Calculated properties

With GGA-PBE, we obtain for tantalum(V) oxide in Pmmn, no. 59 (-1.5% uniaxial strain parallel to [001]) a strain energy per atom of 4.617 meV per atom and a uniaxial tensile stress (negative in compression) of -8.155 GPa.
With MACE-MPA-0 (machine-learned potential), we obtain for lanthanum lutetium oxide in P3m1, no. 156 (biaxially strained by +1% in the (0001) plane) a strain energy per atom of 1.919 meV per atom and an average in-plane stress (σxx + σyy)/2 (tensile > 0) of 2.080 GPa.
With Tersoff (force field), we obtain for ordered Si0.5Ge0.5 in Iba2, no. 45 (biaxially strained by +3.6% in the (001) plane) a strain energy per atom of 21.65 meV per atom and an average in-plane stress (σxx + σyy)/2 (tensile > 0) of 4.800 GPa.
With GGA-PBEsol, we obtain for ordered In1.5Ga0.5O3 in R3, no. 146 (biaxially strained by -2.4% in the (0001) plane) a strain energy per atom of 15.85 meV per atom and an average in-plane stress (σxx + σyy)/2 (tensile > 0) of -8.695 GPa.